Calculated properties

[SevenNet-l3i5 (machine-learned potential)] TaAs (P63/mmc, No. 194): ΔHf = -0.49 eV per atom
[SG4] Ga2SeSTe (Cc, No. 9): ΔHf = -0.49 eV per atom
[PET-OMat-S (machine-learned potential)] Ba3SrRh4Co4Sn8 (I4mm): ΔHf = -0.36 eV per atom
[r²SCAN] Zr2Ti2BiSb (I4mm): ΔHf = -0.55 eV per atom
[GGA-PBEsol] Cd2BaK2Te4 (C2/m, No. 12): ΔHf = -0.94 eV per atom
[r²SCAN+SOC] ScYLa2 (R3m, No. 160) (remark: doubtful: it includes the strain energy of another functional's geometry): ΔHf = 0.07 eV per atom
[GAM] Al6Rh3Co2Pt (Cmmm, No. 65) (remark: doubtful: it includes the strain energy of another functional's geometry): ΔHf = -0.82 eV per atom
[PET-OMAD-S (machine-learned potential)] MgSc2Zn (P4/mmm): ΔHf = -0.21 eV per atom
[PET-MAD-S 1.6 (machine-learned potential)] MgPb4S5 (I4, No. 79): ΔHf = -0.87 eV per atom
[PET-OMat-S (machine-learned potential)] Zn3Hg2S4Se (I-4m2, No. 119): ΔHf = -0.50 eV per atom
[GGA-PBEsol] BiAu (Fm-3m, No. 225): ΔHf = 0.00 eV per atom
[r²SCAN] Nb4CoPt3Ge4 (Pm): ΔHf = -0.55 eV per atom
[LDA] NbO2 (Pnma, No. 62) (remark: doubtful: it includes the strain energy of another functional's geometry): ΔHf = -2.83 eV per atom [experimental value: NbO2 (I41/a): formation enthalpy -796.2 kJ/mol, or -2.751 eV/atom (298 K)]
[GGA-PBEsol] CuY3SiS7 (P63, No. 173): ΔHf = -1.62 eV per atom
[BEEF-vdW] Hg2Zn3Se2Te3 (R3m) (remark: doubtful: it includes the strain energy of another functional's geometry): ΔHf = -0.32 eV per atom
[r²SCAN] Ni3CoTaZr (R3m, No. 160): ΔHf = -0.23 eV per atom